DFT results

Ni6Pt5Mn [No. 65]
functional: DFT (PBEsol)
atomic volume: 12.6 Å³/atom